Simulation summary

interstitial oxygen near the interface between amorphous HfO2 and the underlying amorphous Al2O3, z = 1.5 Å into a-Al2O3 (z = 0 at interface 1), nearest bonded atoms 2 O at q = +2, 2 Al and 1 Hf at q = -2
functional: TASK
remark: one site in one model; not converged with the cell's size; the same calculation in HSE06 missed its lab check
effective correlation energy U_eff at charge state 0: 2.41 eV
effective correlation energy U_eff at charge state -1: -1.06 eV